DFT results

crystal  system  method  remark  segregation energy from a substitutional site in bulk IrAl (negative if bound) (most stable site) [eV]
Mg substituting for Al at the Σ3 (112)[1-10] symmetric tilt grain boundary in CsCl-type IrAl  one solute atom per 0.88 nm²  DFT-PBEsol  not checked against measurements  0.08